1. Ni5 Pd1 Pt6 (Cmmm): r2SCAN closest Ni–Pt contact distance 2.59 Å, closest Pd–Pt contact distance 2.71 Å
2. Si2 Th3 (P4/mbm): r2SCAN interband ε2 at 3 eV 13, interband ε2 at 5 eV 7.4
3. CaCo2As2 (I4/mmm): r2SCAN compression modulus 92 GPa
4. C12H14CuN4O4 (P2_1): r²SCAN+rVV10 magnetization M 0.03 μB/atom
5. Ge1 I6 Mn2 (P-31m): r²SCAN+U+rVV10 electron band mass 1.30 m_0
6. Br6 Cs1 Dy1 Sr1 (P-31c): HSE06 (remark: 4f levels left out) theoretical smallest direct band-gap energy Eg,dir 6.03 eV
7. Ga1 W3 (Pm-3n): r2SCAN optical absorption per unit volume of a small spherical particle in water between 400 and 700 nm 8.6 μm²/μm³, optical absorption per unit volume of a small spherical particle in water between 700 and 1350 nm 4.0 μm²/μm³
8. F6 Ge1 Tl2 (P-3m1): r2SCAN E_hull 0.0 meV/atom, E_coh 3.94 eV atom⁻¹, density 6.92 g/cc, DFT+SOC formation energy -2.416 eV atom⁻¹